First-principles data

We ran HSE06 on the hexagonal Pt2Zn4AlSi(11-20) surface in P-6m2 (8.4 Å thick film) and found that its workfunction is 4.65 eV.

When the (001) surface of Ta2Pt4Ni3 in C2/m (15.1 Å film) is calculated with SG4, the workfunction is 4.74 eV.